Ru (space group P63/mmc, No. 194), Cu_Ru + N_i defect complex, 96-site supercell, pair separation 3.32 Å, 3 common host neighbors, N coordinated by 6 Ru
functional: PBEsol on rescaled r2SCAN geometries
remark: not checked against measurements
pair binding energy (positive when binding is favorable): 0.194 eV